DFT results

According to optB88-vdW//rev-vdW-DF2, N2 on η2-CuAl(001), Al/Cu termination, axes chosen so that b < c < a (remark: the same calculation in rev-vdW-DF2 missed its lab check on binding energies) has a Gibbs free energy change on adsorption (harmonic) at 200 °C and 10 Pa of 0.79 eV, a Gibbs free energy change on adsorption (harmonic) at 300 °C and 10 Pa of 1.00 eV and a Gibbs free energy change on adsorption (harmonic) at 400 °C and 10 Pa of 1.20 eV.
According to DFT (r2SCAN), vacancy-mediated migration of La in titanium [P63/mmc] (substituting for Ti, as a complex with a vacant Ti site) (remark: not checked against measurements) has an E_m in the (001) plane of 1.26 eV, an upper bound on the migration barrier for three-dimensional diffusion of 1.32 eV, a highest transition-state energy among the impurity hops, referenced to the ground-state impurity–vacancy complex of 1.26 eV and a solute–vacancy binding energy (positive = attractive) of 1.21 eV.
According to LDA + Kubo-Greenwood on PBEsol geometries, amorphous Ir35Ti65 (melt-quenched, atoms at rest) (remark: the same calculation in r2SCAN missed its lab check on glasses; a learned potential made the glass) has a ρ_res of 156 micro-ohm cm.
At the RPBE level, one adsorbed Mn atom on an Fe(100) substrate (remark: the same calculation in r2SCAN+rVV10 missed its lab check on barriers; functionals disagree on its spin) shows a ΔE_hop, easy direction of 0.134 eV and an adatom–substrate atom exchange barrier of 0.377 eV.
According to RPBE//rev-vdW-DF2, the reaction SiH2I2* → SiHI2* + H* on Si-terminated NiSi2(111) precovered with 7.8 CO per nm² (1.15 nm² cell) (remark: the surface itself rearranges; the layer rearranges into a lower form than its reference; the layer has a lower arrangement that the search missed; counts from the reactant's rearranged layer; the top may be too high, as its layer is in a higher form than the reactant's; the layer is metastable; the reactant is unbound in this method, so this means little) has a forward barrier E_a,fwd, referenced to the adsorbed reactant of 1.06 eV.
According to HSE06 on r²SCAN+rVV10 geometries, layered hexagonal (held flat) ZnO with Na on 8.33% of the cation sites and In on 8.33% of the cation sites (stress-free, one quasi-random Zn40Na4In4O48 cell) (remark: not checked against measurements) has a valence band offset relative to the wurtzite phase (anion-aligned) of -0.05 eV and a CBM offset from the wurtzite phase with alignment at the anions of 0.12 eV.
At the r²SCAN+rVV10 level, a 3-atom W cluster on bare hexagonal La2O3(0001) (lowest heaped or upright form) shows a shortest W-W bond length in the cluster of 2.33 Å, a shortest distance to a surface O atom of 2.05 Å, a sum of the Bader charges of the cluster atoms of 0.38 e, a total Hirshfeld spin moment of the cluster of 1.7 μB and an E_adh, frozen free-cluster reference (positive = bound) of 3.78 eV.
According to ωB97M-V/C-PCM//B3LYP-D4, water-induced Ge–Si bond scission in aqueous Ge(SiH3)(OH)2-SiH3 (a molecular model of SiGe) (associative mechanism, in pure water, 4 extra water molecules treated explicitly) (remark: this method missed its lab check; in ωB97M-V/SMD it lies below a neighboring minimum, so is no barrier from that side) has a ΔG(separated reactants → TS1) for Ge-O formation with 2 H transfers at 25 °C of 90.0 kJ mol⁻¹.
According to r²SCAN+rVV10, a Cl atom (in Cl5Si2; bonded to Si; one of 4 alike) of reacted Si2Cl6 (split into Cl5FSi2 (with F from the slab, on Hf) and Cl (on Hf)) on amorphous HfO2 with 6.7 F atoms/nm² (areal coverage of 0.84 per square nanometer) (remark: one small patch, and a learned potential made the glass; the surface is metastable, as it has a lower form; other products may be lower) has a d(Cl–Si) of 2.04 Å and a Δz above the uppermost heavy atom of the adsorbate-free surface of 0.1 Å.
According to DD-r²SCAN, the Hf-vacancy pair (Hf_{In}–V_{O}) in cubic indium oxide (indium site having 6 oxygen neighbours, mean distance 2.19 Å, excess of spin-up over spin-down worth 1 μB at charge +2 and 0 μB at charge +1) (remark: the pair isn't bound at some charges; from an extrapolated curve; such barriers missed their lab check, and real ones can be far lower) has a height of the crossing point above the initial-state minimum in the configuration coordinate diagram, electron capture at q = +2 of 0.00 eV and a Marcus electron-capture barrier, q = +2 of 0.01 eV.
According to LAK + defect scattering theory, the rearranged defect originating from N_Al in Ni5Al3 [Cmmm] (initially on the 4j Al site, setting with a < b) (remark: not checked against measurements; a host atom left its site as it relaxed) has a direction-averaged residual resistivity per atomic percent in the dilute limit of 53.7 μΩ cm per at.%.
At the r²SCAN with a full core hole level, an O atom (neighbours In at 2.11 Å (which has 5 O), In at 2.16 Å (5 O), In at 2.19 Å (6 O), In at 2.31 Å (6 O); 2.42 Å from the defect) at an O vacancy (charge 0; the missing O was bonded to 4 In; nearest metals In at 2.0 Å, In at 2.0 Å, In at 2.5 Å, In at 2.6 Å and In at 3.3 Å) in amorphous In-Zn oxide (In:Zn = 2:1) (1 eV broadening, energy scale calibrated to ZnO's measured peak) (remark: such values missed their lab check; a learned potential made the glass; it may ionize in a larger cell; includes a lasting rearrangement of the glass) shows an oxygen K-edge XAS onset (0.25 Mb cross-section threshold) of 531.35 eV, a spectral centroid E_c of the oxygen K-edge absorption in the range 528 to 548 eV of 538.08 eV, a location of the 1st of 3 maxima in the O K-edge absorption cross-section of 533.2 eV, an O K-edge absorption peak energy (2nd of 3 peaks) of 537.3 eV and an E_peak (O K-edge absorption, peak 3 of 3) of 539.5 eV.
At the transition-state theory on r²SCAN+rVV10 level, one Ar atom on free-standing monolayer 1H-MoS2 with a vacancy of one Mo and three of its S neighbours (cut from the upper face) (remark: not checked against measurements; the defect has reconstructed, with an atom moved to another site; rough, by a factor of ten or more; no tunnelling) shows a decadic logarithm of the sheet penetration rate (s⁻¹ per opening, from free gas at 1 bar, 25 °C) of -62.5, a log10 of the pre-exponential term of the membrane-crossing rate in s⁻¹ per pore, from feed gas at 1 bar and 25 °C of 5.8, a decadic logarithm of the sheet penetration rate (s⁻¹ per opening, from free gas at 1 bar, 400 °C) of -24.2 and a log10 of the pre-exponential term of the membrane-crossing rate in s⁻¹ per pore, from feed gas at 1 bar and 400 °C of 6.0.
At the LAK on r²SCAN geometries level, an O atom (bonded to 1 In and 3 Zn; 2.98 Å from the defect) at an O vacancy holding two H (charge 0; as two H on metals; the missing O was bonded to 2 In and 2 Zn; nearest metals Zn at 1.9 Å, In at 2.4 Å, Zn at 2.6 Å, In at 2.8 Å and Zn at 3.0 Å) in amorphous In-Zn oxide (In:Zn = 1:2) (remark: such values missed their lab check; a learned potential made the glass) shows a nuclear quadrupole coupling constant C_Q of ¹⁷O of -3.23 MHz.
At the HSE06 on r²SCAN geometries level, an O atom (bonded to 1 Ga and 3 Zn; 3.09 Å from the defect) at an O vacancy (charge 0; the missing O was bonded to 1 In and 2 Ga; nearest metals In at 1.3 Å, Ga at 1.8 Å, Ga at 2.4 Å, In at 3.3 Å and Zn at 3.5 Å) in amorphous In-Ga-Zn-O (In:Ga:Zn = 2:3:1) (remark: such values missed their lab check; a learned potential made the glass) shows a nuclear quadrupole coupling constant C_Q of ¹⁷O of 3.36 MHz.
According to TASK on r²SCAN geometries, Ti_Zn-doped Zn2SnO4 (P4122) at 12.5% site fraction, 3.1×10²¹ Ti/cm³ (periodically repeated neutral dopants, site with 6 O neighbors, r2SCAN lattice constants of the pristine host, no SOC) (remark: not checked against measurements; dopant states pin the Fermi level, so the carrier count is an estimate) has a doping-induced conduction band edge shift (aligned at the host cores) of -0.063 eV, a remaining spectral weight at the bottom of the conduction band of 94 %, a projection of the CBM state onto Ti of 2.1 % and a CB edge exchange splitting (minority spin minus majority spin) of 0.080 eV.
According to r²SCAN on HSE06 geometries, Si on Al's site next to interstitial O in α-Al2O3 [R-3c] (charge 0, spin 1/2, about C1 symmetry) (remark: this charge is never the stable one) has a combined contribution of all aluminum atoms to the net spin magnetisation of -0.01 electrons, a combined contribution of all oxygen atoms to the net spin magnetisation of 1.01 electrons and a combined contribution of all silicon atoms to the net spin magnetisation of 0.01 electrons.
According to DD-r²SCAN, C on O's site in monoclinic ZrO2 [P21/c] (on the O site with 3 Zr neighbours at a mean 2.09 Å, net spin 1 μB at charge +3 and 2 μB at charge +2) (remark: it has rearranged away from the named sites; one charge is never the lowest (negative U); the spin is unsure) has a configuration coordinate displacement ΔQ for the +3/+2 transition of 5.92 amu^½ Å and a largest atom displacement on changing charge state, +3/+2 of 1.02 Å.
At the LAK on r²SCAN geometries level, an O atom (bonded to 2 Ga and 2 Zn at 1.84 to 2.48 Å) in amorphous Ga-Zn mixed oxide with a molar Ga-to-Zn ratio of 1:5 (quenched, defect-free, sample ID 3) (remark: such values missed their lab check; a learned potential made the glass; the sign means little, as η is near 1) shows a nuclear quadrupole coupling constant C_Q of ¹⁷O of 3.69 MHz.
At the HSE06 on r²SCAN+rVV10 geometries level, a bilayer of α-In2Se3-type Al2Te3 (fourfold side down) on α-In2Se3-type Al2Te3 (fourfold side up) in AcBbA CbBaC stacking (stacking order: bottom → top, anions: uppercase) (remark: not checked against measurements) shows a VBM energy at 0.30 of the Γ→M path referenced to the vacuum level above of -6.032 eV, a proportion of the valence-band-edge state localised in layer 1 from the bottom of 50 %, a proportion of the valence-band-edge state localised in layer 2 from the bottom of 50 %, an energy of the conduction band bottom at 0.91 of the Γ-to-M distance, measured from the vacuum level above of -4.686 eV, a contribution of layer 1 from the bottom to the conduction band minimum of 50 % and a contribution of layer 2 from the bottom to the conduction band minimum of 50 %.
At the r²SCAN+rVV10 level, the etch step (*N)2(*NH)Si(OH) + H2O(g) + H2O(g) → (*N)(*NH)Si(OH)2 + *NH + H2O(g) (H2O breaking the Si-N back bond (to *N), with a second H2O as the proton's relay) on OH/NH-terminated β-Si3N4(0001) (6.0 OH/nm², 6.0 NH/nm²) (1.50 nm² surface cell) (remark: not checked against measurements; a better way to the gas may need less; the surface is metastable, as it has a lower form) shows a desorption energy of the gas-phase product of 0.47 eV.
At the LAK on r²SCAN geometries level, an O atom (bonded to 1 Ga and 2 Zn; 3.26 Å from the defect) at interstitial H (charge -1; as a hydroxyl; nearest metals Ga at 2.5 Å, Zn at 2.6 Å, Zn at 2.6 Å, Zn at 2.9 Å and Ga at 2.9 Å) in amorphous In-Ga-Zn-O (In:Ga:Zn = 1:1:4) (remark: such values missed their lab check; a learned potential made the glass; it may ionize in a larger cell; metals trap two of the electrons, and in HSE06 such forms are almost never as stable as charge +1) shows a nuclear quadrupole coupling constant C_Q of ¹⁷O of 4.57 MHz.
At the r²SCAN+rVV10 level, I41/amd TiO2 (anatase) as a freestanding (101) slab 6 cation layers thick (1 Ge (on Ti) per 39 Å² 2×1 cell, clean faces, dopants in the first cation layer) (remark: not checked against measurements) shows a solution energy (taking up rutile GeO2 and giving off rutile TiO2) of 0.471 eV per Ge and a vacuum-level step change ΔΔE_vac (doped minus undoped, dopant side minus opposite side) of 0.11 eV.
According to DFT (r2SCAN), an isolated Mo atom dissolved in a-SiOₓ of composition x = 1.75 (charge state +1, averaged over the lowest-energy site in each cell) (remark: the glass is a bond-switching model) has a net magnetic moment (spin) of 5 μB.
At the DFT (r2SCAN) level, extra O atom at an interstitial site near the amorphous Al2O3/amorphous In3GaZn2O8 interface (a-In3GaZn2O8, 6.2 Å from interface 2, neighbours 1 In + 2 O at q = +2, 2 In + 1 Zn at q = -2) (remark: one site in one model; shallow levels aren't counted; the defect moves or rebonds away from this site; its depth differs with its charge) shows a stable defect charge at E_F − E_V = 0, with E_V that of a-In3GaZn2O8 of 1 e and a q at E_F = E_CBM of amorphous In3GaZn2O8 of -2 e.
At the rev-vdW-DF2 with HSE06 band edges level, Sc on Al's site in zinc-blende AlP [F-43m] (with the pure elements as reservoirs) (remark: not checked against measurements) shows a ΔH_f (E_F = E_VBM + E_g/2) of -0.10 eV and a lowest-formation-energy charge state at midgap of 0.00 e.
At the PBE0-D3(BJ)//ωB97X-D3(BJ) level, the product-complex minimum on the gas-phase potential energy surface for the protolysis Rh(OH)2F4 + H2O → Rh(OH)3F3 + HF (quartet electronic state) (remark: not checked against measurements) shows a ΔH(298 K) relative to separated reactants of -52.4 kJ mol⁻¹.
According to DFT (r2SCAN), an O atom (neighbours Ga at 1.89 Å (which has 5 O), In at 2.06 Å (5 O), In at 2.20 Å (5 O); 2.24 Å from the defect) at an O vacancy holding one H (charge -1; as H on metal; the missing O was bonded to 2 In and 1 Ga; nearest metals Ga at 1.9 Å, In at 2.3 Å, In at 2.3 Å, In at 3.3 Å and In at 3.5 Å) in amorphous In-Ga-Zn-O (In:Ga:Zn = 3:2:1) (remark: not checked against measurements; a learned potential made the glass; it may ionize in a larger cell; metals trap two of the electrons, and in HSE06 such forms are almost never as stable as charge +1; without the cell's charged background, about 0.2 eV higher per unit of positive charge; with the core hole its sign may differ) has an initial-state oxygen 1s core-electron binding energy minus its mean value in the film without defects of -0.22 eV and a change in the atom's initial-state O 1s binding energy on introducing the defect of -0.85 eV.
According to HSE06 on r²SCAN geometries, a Ga atom (bonded to 4 O; to 5 O without the defect; 2.68 Å from the defect) at an O vacancy holding one H (charge -1; as H on metal; the missing O was bonded to 2 In and 1 Ga; nearest metals In at 1.9 Å, In at 1.9 Å, Ga at 1.9 Å, In at 3.3 Å and Ga at 3.5 Å) in amorphous In-Ga mixed oxide with a molar In-to-Ga ratio of 1:2 (remark: such values missed their lab check; a learned potential made the glass; metals trap two of the electrons, and in HSE06 such forms are almost never as stable as charge +1) has a nuclear quadrupole coupling constant C_Q of ⁷¹Ga of 30.2 MHz.
According to RPBE//rev-vdW-DF2, the reaction of Al(CH3CH(CH2)CH3)2* with RuF5* to form Al(CH3CH(CH2)CH3)2F* and RuF4* on Al-terminated RuAl(100) (remark: this method puts whole depositions too far uphill) has a reaction energy at infinite separation of the adsorbed species of -2.44 eV.
According to r²SCAN ΔSCF on r²SCAN+rVV10 geometries, a surface Zn atom (bonded to 3 O; 1.5 Å below the adsorbate-free surface's top heavy atom) beside intact adsorbed MoF6 on hydroxylated wurtzite ZnO(0001) (5.6 bridging OH/nm²) (areal coverage of 0.92 per square nanometer) (remark: its lab check passed, but had no case like this; the slab has an unscreened polarization field; partly dissociated, with a bond stretched by over 18%; a bond of the surface opens) has a final-state contribution to the Zn 2p3/2 core-level shift relative to the substrate peak of 0.08 eV.
According to HSE06-D3(BJ)//r²SCAN+rVV10, the reaction Zn* + 2 F* + 2 THF(g) → Zn vacancy + ZnF2(THF)2(g) at a top Zn atom (originally bonded to 5 F) on ZnF2(110) (1.65 nm² cell) (remark: not checked against measurements) has an overall reaction energy per removed atom of 2.08 eV.